Calculated properties

HfZrSiTa (space group #6) by PBEsol -> energy of formation -0.3 eV per atom
gallium aluminum antimonide (Ga₅AlSb₆) (space group #6) by LDA (remark: doubtful: it includes the strain energy of another functional's geometry) -> energy of formation -0.1 eV per atom
Nd₂Mn₄Ni₁₃ intermetallic (space group #160) by PBE -> energy of formation -0.2 eV per atom
molybdenum vanadium sulfide (MoVS₄) (space group #187) by PBE+D3(BJ) -> energy of formation -1.0 eV per atom
As₂PI (space group #156) by PBE+D3(BJ) -> energy of formation 0.0 eV per atom
ordered Ga₀.₂₅Al₀.₇₅N (space group #156) by LDA -> energy of formation -1.4 eV per atom
SrOs4Sb12 (space group Im-3) by r2SCAN+D3(BJ) -> energy of formation -0.2 eV per atom
IrCu₂Al intermetallic (space group #123) by SCAN (remark: doubtful: it includes the strain energy of another functional's geometry) -> energy of formation -0.1 eV per atom
ordered W₀.₂₅Mo₀.₇₅S₂ (space group #187) by PBE (remark: doubtful: it includes the strain energy of another functional's geometry) -> energy of formation -0.9 eV per atom
SiO₂ (space group #5) by LDA (remark: doubtful: it includes the strain energy of another functional's geometry) -> energy of formation -3.0 eV per atom [lab value: SiO2 (α): formation enthalpy = -910.7 kJ/mol (single crystal, 298.15 K, calorimetry)]
GaAlPSb (space group #156) by PBEsol -> energy of formation -0.2 eV per atom
Nb4Zn3Ga6Si3 (space group Pmm2) by PBEsol -> energy of formation -0.3 eV per atom